* sublimation Zn2(C7H12NS2)4(s) → Zn2(C7H12NS2)4(g) (C7H12NS2 has SMILES S=C([S-])N1CCCCCC1), 2 formula units per primitive cell of the P21/c molecular crystal: rev-vdW-DF2 (remark: this method missed its lab check on differences between like compounds; this functional's sublimation energies depend on the pseudopotentials) static-lattice sublimation energy 296.7 kJ/mol, heat of sublimation at 298 K (approximated as static energy − 2RT) 291.8 kJ/mol, negative of the intermolecular contribution to the lattice energy (−U_inter) 308.2 kJ/mol, negative of the monomer deformation energy in the crystal (−E_def) -11.5 kJ/mol